First-principles data

r²SCAN+rVV10 predicts that the (100) surface of HfCoSi (space group I4/mmm) (5.5 Å film) has a density of states N(E) averaged over approximately E_F ± 0.2 eV of 0.601 states/eV per atom.
GGA-PBEsol predicts that the (10-10) surface of Zr2Co3Al (space group P63/mmc) (13.1 Å film) has a density of states N(E) averaged over approximately E_F ± 0.2 eV of 0.974 states/eV per atom.
r²SCAN gives the MoRh (110) surface (space group P4/mmm) (9.6 Å thick film) a density of states N(E) averaged over approximately E_F ± 0.2 eV of 0.933 states/eV per atom.
r²SCAN gives a (001) slab of Nb2Ru (t ≈ 10 Å, outermost Nb atoms replaced with V) a density of states N(E) averaged over approximately E_F ± 0.2 eV of 0.802 states/eV per atom, an electron spin polarization in an energy window around E_F of 58.03 % and a highest spin moment of any atom of 2.301 μB.
r²SCAN predicts that the (010) surface of InGeTe3 (space group P21/m) (6.4 Å film) (remark: doubtful) has a density of states N(E) averaged over approximately E_F ± 0.2 eV of 0.517 states/eV per atom.
BLYP gives the LaAu2GaSi (100) surface (space group P4/nmm) (4.3 Å thick film) a density of states N(E) averaged over approximately E_F ± 0.2 eV of 0.781 states/eV per atom.
GGA-PBEsol predicts that the Y3Ni2Si2 (010) surface (space group Immm) (6.1 Å thick film) has a density of states N(E) averaged over approximately E_F ± 0.2 eV of 1.073 states/eV per atom.
r²SCAN gives the ordered Ga0.5Al0.5As0.5Sb0.5 (010) surface (space group Cm) (8.0 Å thick film) a density of states N(E) averaged over approximately E_F ± 0.2 eV of 0.451 states/eV per atom.
HSE gives V4W (space group R-3m) a density of states N(E) averaged over approximately E_F ± 0.2 eV of 1.113 states/eV per atom.
SOGGA predicts that the YbPtSb (110) surface (space group F-43m) (9.2 Å thick film) has a density of states N(E) averaged over approximately E_F ± 0.2 eV of 0.682 states/eV per atom.
DFT-LDA predicts that the MoNiCu2 (110) surface (space group P4mm) (7.3 Å thick film) has a density of states N(E) averaged over approximately E_F ± 0.2 eV of 0.708 states/eV per atom.
HSE gives the (110) surface of AgCu3 (space group P4/mmm) (7.6 Å film) (remark: doubtful) a density of states N(E) averaged over approximately E_F ± 0.2 eV of 0.190 states/eV per atom.
HSE gives the Ta3Mo2Fe (110) surface (space group P4/mmm) (8.9 Å thick film) a density of states N(E) averaged over approximately E_F ± 0.2 eV of 0.556 states/eV per atom, an electron spin polarization in an energy window around E_F of 2.62 % and a highest spin moment of any atom of 2.546 μB.
r²SCAN predicts that the Au2Al (110) surface (space group Fm-3m) (4.2 Å thick film) has a density of states N(E) averaged over approximately E_F ± 0.2 eV of 0.301 states/eV per atom.
GGA-PBEsol gives the Sc4HfPd5 (110) surface (space group P4/mmm) (9.2 Å thick film) (remark: doubtful) a density of states N(E) averaged over approximately E_F ± 0.2 eV of 0.749 states/eV per atom.
DFT-LDA predicts that the TiV2Mn (100) surface (space group Immm) (7.3 Å thick film) has a density of states N(E) averaged over approximately E_F ± 0.2 eV of 0.973 states/eV per atom, an electron spin polarization in an energy window around E_F of 12.18 % and a highest spin moment of any atom of 3.543 μB.